Computed values

Crystal	Space group	Case	Method	Remark	Result
copper	Fm-3m	calcium substitutional	RPBE on r2SCAN geometries	not checked against measurements	solution energy (against bulk Ca) 1.15 eV
titanium disilicide	Cmcm	lanthanum substituting for silicon, energetically preferred site among the inequivalent ones	RPBE on r2SCAN geometries	not checked against measurements	solution energy (against bulk La and bulk Si) 3.61 eV
tungsten carbide	P-6m2	tin substituting for carbon	r2SCAN	not checked against measurements	solution energy (against bulk Sn and diamond) 9.97 eV
a-Ta3N5	-	one N2 molecule, deepest energy well in a single cell, centered 2.24 Å from the closest atom of the undisturbed matrix, with a closest contact of 2.20 Å between N and Ta	rev-vdW-DF2 on r2SCAN+rVV10 geometries	not checked against measurements; a learned potential made the glass; bonds of the glass change; for the intact gas, which may also react with the glass	solution energy (from the free gas, negative if bound) 1.38 eV
CNTi2	I41/amd	indium substituting for carbon, atomically ordered alloy	r2SCAN	not checked against measurements	solution energy (against bulk In and diamond) 8.88 eV
interstitial Ni in densified vitreous SiO2	-	charge state +2, EF at midgap, averaged over the lowest-energy site of each cell	HSE06 on r2SCAN geometries	not checked against measurements; the glass is a bond-switching model	solution energy (against a free Ni atom) -1.04 eV
tantalum carbide	Fm-3m	sodium substituting for tantalum	optB86b-vdW on r2SCAN geometries	not checked against measurements	solution energy (against bulk Na and bulk Ta) 3.13 eV
CoSi	P213	interstitial N, most stable site, N next to 2 Si and 3 Co, N taken from NH3 with release of H2	RPBE on rescaled r2SCAN geometries	not checked against measurements	solution energy (without zero-point energy) 3.92 eV; solution energy (with zero-point energy from r2SCAN) 3.54 eV
Ge atom inserted into amorphous W64B20N16	-	inserted into the largest voids, then relaxed, average over sites	RPBE on r2SCAN geometries	not checked against measurements; a learned potential made the glass; the glass settled further at some sites	solution energy (against bulk Ge) 0.97 eV
nickel monoaluminide	Pm-3m	niobium substituting for nickel, rich limits from the elemental reference phases or the onset of spontaneous vacancy formation, neglecting secondary compound phases	r2SCAN	not checked against measurements	solution energy (Ni-rich, Nb from bulk Nb) 2.70 eV; solution energy (Al-rich, Nb from bulk Nb) 1.65 eV
Mo3Al	Pm-3n	Na on Mo's site, rich limits set by the pure elements or spontaneous vacancies, ignoring other compounds	PBEsol on r2SCAN geometries	not checked against measurements	solution energy (Mo-rich, Na from bulk Na) 3.92 eV; solution energy (Al-rich, Na from bulk Na) 3.60 eV
platinum dialuminide	Fm-3m	rhenium substituting for aluminum, rich limits from the elemental reference phases or the onset of spontaneous vacancy formation, neglecting secondary compound phases	RPBE on r2SCAN geometries	not checked against measurements	solution energy (Pt-rich, Re from bulk Re) 1.39 eV; solution energy (Al-rich, Re from bulk Re) 2.71 eV
ruthenium aluminide	Pm-3m	gallium substituting for ruthenium	optB86b-vdW on r2SCAN geometries	not checked against measurements	solution energy (against bulk Ga and bulk Ru) 0.45 eV
an extra Ag atom in amorphous SiOCN with 11% H	-	charge -1, Fermi level at mid-gap, mean over cells' lowest sites	r2SCAN	not checked against measurements; the glass is a bond-switching model	solution energy (against bulk Ag) 2.20 eV; solution energy (against a free Ag atom) -0.68 eV
an extra La atom in amorphous Ta4N	-	relaxed from the largest voids, mean over sites	PBEsol on r2SCAN geometries	not checked against measurements; a learned potential made the glass	solution energy (against bulk La) 1.83 eV
zirconium carbide	Fm-3m	antimony substituting for carbon	PBEsol on r2SCAN geometries	not checked against measurements	solution energy (against bulk Sb and diamond) 4.94 eV
single Co interstitial in H-free a-SiOC containing 9% C	-	charge state +2, EF at midgap, averaged over the lowest-energy site of each cell	r2SCAN+rVV10 on r2SCAN geometries	not checked against measurements; the glass is a bond-switching model	solution energy (against bulk Co) 3.86 eV; solution energy (against a free Co atom) -1.03 eV
K atom inserted into amorphous W39Si23N38	-	inserted into the largest voids, then relaxed, average over sites	PBEsol on r2SCAN geometries	not checked against measurements; a learned potential made the glass; the glass settled further at some sites	solution energy (against bulk K) 0.16 eV
Rh interstitial in hydrogenated amorphous silicon carbonitride (a-SiCN:H, 21 at.% H)	-	charge state +1, EF at midgap, averaged over the lowest-energy site of each cell	HSE06 on r2SCAN geometries	not checked against measurements; the glass is a bond-switching model; the guest binds to a flaw of the glass in some cells; the glass settled further in some cells	solution energy (against a free Rh atom) -4.31 eV
niobium carbide	Fm-3m	boron interstitial, minimum-energy position, 3 C and 1 Nb around B, α-B (rhombohedral) as the reservoir	r2SCAN+rVV10 on rescaled r2SCAN geometries	not checked against measurements; the defect's cell may have distorted, which slightly raises its energy	solution energy (without zero-point energy) 3.28 eV
ruthenium monosilicide	Pm-3m	tantalum interstitial	RPBE on r2SCAN geometries	not checked against measurements; it pushes an atom of Si off its site	solution energy (against bulk Ta) 6.37 eV
ZrB2	P6/mmm	In on B's site, rich limits set by the pure elements or spontaneous vacancies, ignoring other compounds	RPBE on r2SCAN geometries	not checked against measurements; may not be converged with the cell's size	solution energy (Zr-rich, In from bulk In) 5.29 eV; solution energy (B-rich, In from bulk In) 6.78 eV
iridium monosilicide	Pnma	palladium interstitial	optB86b-vdW on r2SCAN geometries	not checked against measurements; it pushes an atom of Ir off its site	solution energy (against bulk Pd) 1.60 eV
iridium oxide	P42/mnm	platinum substituting for iridium, rich limits from the elemental reference phases or the onset of spontaneous vacancy formation, neglecting secondary compound phases	optB86b-vdW on r2SCAN geometries	not checked against measurements	solution energy (Ir-rich, Pt from bulk Pt) 1.11 eV; solution energy (O-rich, Pt from bulk Pt) -1.72 eV
amorphous GeSe2	-	one Xe atom, at one cell's lowest site, centred 3.56 Å from the nearest atom of the undisturbed glass, closest contact Xe to Se 3.78 Å	r2SCAN on r2SCAN+rVV10 geometries	not checked against measurements; a learned potential made the glass	solution energy (from the free gas, negative if bound) 0.06 eV
tantalum	Im-3m	osmium substitutional	PBEsol on r2SCAN geometries	not checked against measurements	solution energy (against bulk Os) -1.19 eV
Ti2AlN	P63/mmc	Rh on Al's site	optB86b-vdW on r2SCAN geometries	not checked against measurements	solution energy (against bulk Rh and bulk Al) 0.00 eV
molybdenum phosphide	P-6m2	gold substituting for molybdenum	optB86b-vdW on r2SCAN geometries	not checked against measurements	solution energy (against bulk Au and bulk Mo) 3.51 eV
niobium diboride	P6/mmm	V_B–F complex, F with 1 neighboring B, incl. vacancy formation, μ_F from HF with H2 released, μ_B from pure B	r2SCAN+rVV10 on rescaled r2SCAN geometries	not checked against measurements; the real crystal is probably full of vacancies, unlike this ideal one	solution energy (without zero-point energy) 4.03 eV; solution energy (with zero-point energy from r2SCAN) 3.99 eV
titanium diboride	P6/mmm	V_Ti–N complex, N coordinated by 2 B, vacancy formation energy included, N from NH3 releasing H2, removed Ti referenced to elemental Ti	PBEsol on rescaled r2SCAN geometries	not checked against measurements	solution energy (without zero-point energy) 9.11 eV; solution energy (with zero-point energy from r2SCAN) 8.69 eV
Al3Ni2	P-3m1	V_Ni–Cl complex, chlorine absorbed from gaseous Cl2 at a site bordered by 4 Al, counting the cost of creating the vacancy by moving one Ni to its elemental phase	RPBE on rescaled r2SCAN geometries	not checked against measurements	solution energy (without zero-point energy) 2.69 eV; solution energy (with zero-point energy from r2SCAN) 2.71 eV
MoC	P-6m2	interstitial Ni	RPBE on r2SCAN geometries	not checked against measurements	solution energy (against bulk Ni) 5.00 eV